First-principles data

Calculations on the gas-phase reaction AlMeCl2(PMe3) → AlMeCl2 + PMe3 with ωB97M-V//PBE0-D3(BJ) (remark: this method missed its lab check) yield a ΔG (500 K, 1 bar) of 36 kJ/mol and a ΔG (700 K, 1 bar) of 1 kJ/mol. Calculations on the gas-phase reaction ZnMe(OEt) → ZnHMe + MeCHO with ωB97M-V//PBE0-D3(BJ) (remark: not checked against measurements) yield a ΔG (500 K, 1 bar) of 25 kJ/mol and a ΔG (700 K, 1 bar) of -6 kJ/mol.